rhombohedral ordered BaPt3In0.5Ga0.5 (No. 166)
functional: r²SCAN
states at the Fermi level per eV per atom of its element (Ba 5d): 0.13
states at the Fermi level per eV per atom of its element (Pt 5d): 0.16
states at the Fermi level per eV per atom of its element (In 5s): 0.015
states at the Fermi level per eV per atom of its element (In 5p): 0.13
states at the Fermi level per eV per atom of its element (Ga 4s): 0.010
states at the Fermi level per eV per atom of its element (Ga 4p): 0.21